First-principles data

## MgTi2Pt2CuZn2 [P-4m2]
r2SCAN meta-GGA results
nearest-neighbour Ti–Cu distance: 2.62 Å
nearest-neighbour Ti–Pt distance: 2.62 Å
nearest-neighbour Pt–Zn distance: 2.65 Å
nearest-neighbour Mg–Zn distance: 2.70 Å

## tetragonal MnRh4Al3 [I4/mmm]
r2SCAN meta-GGA results
nearest-neighbour Rh–Al distance: 2.57 Å
nearest-neighbour Mn–Rh distance: 2.61 Å